First-principles data

hydroxylated bixbyite Y2O3(111), with 3.1 bridging OH per nm², etch step *Y + *OH + HF(g) + H2O(g) → *Y-F + H2O(g) + H2O(g) (HF turning OH into H2O, with H2O as the proton's relay), 1.94 nm² cell | ωB97M-V//r2SCAN+rVV10 (remark: not checked against measurements) | co-adsorption energy of both molecules before reaction (negative if bound) -1.34 eV | reaction energy at infinite separation of both reactants and products -0.60 eV | ΔE_rxn (separated reactants → adsorbed products, before desorption) -2.36 eV | total desorption energy of both volatile products 1.75 eV
amorphous SiO₂ with an OH coverage of 4.1 nm⁻², etch step (*O)3Si(OH) + HCl(g) + H2O(g) → (*O)3SiCl + H2O(g) + H2O(g) (HCl replacing OH, with H2O as the proton's relay), initial first coordination shell of one Si: four O neighbors at 1.59, 1.61, 1.64, 1.65 Å, in-plane cell area 1.45 nm² | RPBE//r2SCAN+rVV10 (remark: not checked against measurements; a proton is already shared or passed in the adsorbed state; one patch of a glass that a learned potential made; one site of one small amorphous model; the surface is metastable, as it has a lower form) | co-adsorption energy of both molecules before reaction (negative if bound) -0.52 eV
H-covered Ge(111) with one adatom bound to each topmost Ge, etch step (*Ge)SiH2F + HF(g) + H2O(g) → *GeH + H2O(g) + SiH2F2(g) (HF breaking the last Si-Ge back bond, with H2O as the proton's relay), A_cell = 1.25 nm² | HSE06-D3(BJ)//r2SCAN+rVV10 with a CCSD(T) cluster correction (remark: not checked against measurements) | co-adsorption energy of the two reactant molecules (negative if bound) -0.64 eV | energy of reaction for infinitely separated reactants and products -1.15 eV | ΔE (separated reactants → adsorbed products) -1.58 eV | energy cost of releasing both volatile products from the surface into the gas phase 0.43 eV
Si0.5Ge0.5(100), with OH on each dimer's Si and H on its Ge, on alternate sides of the row, etch step (*Ge)2(*GeH)Si(OH) + HF(g) + HF(g) → (*Ge)2SiF(OH) + *GeH2 + HF(g) (HF breaking the Si-Ge dimer bond, with a second HF as the proton's relay), at the Si that starts bonded to O at 1.66, Ge at 2.39, Ge at 2.39 and Ge at 2.46 Å, whose 2.46 Å bond breaks, 1.22 nm² cell | HSE06-D3(BJ)//r2SCAN+rVV10 (remark: not checked against measurements; one random arrangement of the alloy) | co-adsorption energy of the two reactant molecules (negative if bound) -1.29 eV | energy of reaction for infinitely separated reactants and products -1.24 eV | reaction energy ΔE at the most favourable site found (isolated reactants to isolated products) -1.31 eV | ΔE (separated reactants → adsorbed products) -1.68 eV | energy required to desorb the volatile reaction product 0.44 eV
fluorinated rutile GeO2(110), with 5.6 terminal F and 5.6 bridging F per nm², etch step *GeF + *O + HF(g) + HF(g) → *GeF-F + *O-H + HF(g) (HF splitting its H-F bond over GeF and O, with a second HF as the proton's relay), 1.07 nm² cell | HSE06-D3(BJ)//r2SCAN+rVV10 (remark: not checked against measurements; sensitive to the slab's thickness) | co-adsorption energy of the two reactant molecules (negative if bound) -0.64 eV
half-OH, half-H terminated Si(100)-(2×1) surface (one of each per dimer, every OH on the same side of the row), etch step (*Si)2(*SiH)Si(OH) + HF(g) + HF(g) → (*Si)2(*SiH)SiF + HF(g) + H2O(g) (HF replacing OH, with a second HF as the proton's relay), 1.18 nm² slab cell | r2SCAN+rVV10 (remark: not checked against measurements; the surface is metastable, as it has a lower form) | co-adsorption energy of both molecules before reaction (negative if bound) -1.49 eV
β-Si₃N₄(0001) surface with 6.0 NH₂ groups and 6.0 NH groups per nm², etch step (*N)2(*NH)Zr(NH2) + HF(g) + H2O(g) → (*N)2(*NH)ZrF + H2O(g) + NH3(g) (HF replacing NH2, with H2O as the proton's relay; Zr in place of the reacting Si atom; the site also has a dative bond to *NH), A_cell = 1.50 nm² | r2SCAN+rVV10 (remark: not checked against measurements; a proton is already shared or passed in the adsorbed state) | co-adsorption energy of the two reactant molecules (negative if bound) -1.53 eV
fluorinated monoclinic ZrO2(001), with 7.5 bridging F per nm², etch step *ZrF2 + *O + HF(g) + H2O(g) → *ZrF2-F + *O-H + H2O(g) (HF splitting its H-F bond over ZrF2 and O, with H2O as the proton's relay), A_cell = 1.07 nm² | HSE06-D3(BJ)//r2SCAN+rVV10 (remark: not checked against measurements) | co-adsorption energy of the two reactant molecules (negative if bound) -1.86 eV | energy of reaction for infinitely separated reactants and products -1.41 eV | ΔE (separated reactants → adsorbed products) -2.04 eV | energy required to desorb the volatile reaction product 0.63 eV
GaN(10-10) with all outermost Ga and N atoms singly capped by F and H respectively, etch step *GaF + *NH + HF(g) + H2O(g) → *GaF-F + *NH-H + H2O(g) (HF splitting its H-F bond over GaF and NH, with H2O as the proton's relay), A_cell = 0.99 nm² | RPBE//r2SCAN+rVV10 (remark: not checked against measurements) | co-adsorption energy of the two reactant molecules (negative if bound) -0.64 eV | energy of reaction for infinitely separated reactants and products 1.41 eV | ΔE (separated reactants → adsorbed products) 1.30 eV | energy required to desorb the volatile reaction product 0.11 eV